Calculated properties

Formula  Symmetry  Case  Functional  Result
AgGaAl4S8  P-42m  -  HSE06 with spin-orbit coupling  calculated band gap 3.00 eV
Sr2YNbO6  P21/c  -  the RPA on formation and cohesion (on r²SCAN's orbitals)  cohesive energy by the RPA 6.27 eV per atom; formation energy by the RPA -3.37 eV per atom
HgPdTeO6  P-31c  -  r²SCAN+rVV10  density 7.74 g/cm³; energy above competing phases -25 meV/atom; cohesive energy 3.55 eV/atom
Tb5GeSi2  I4/mcm  no spin  r2SCAN  bulk modulus 66 GPa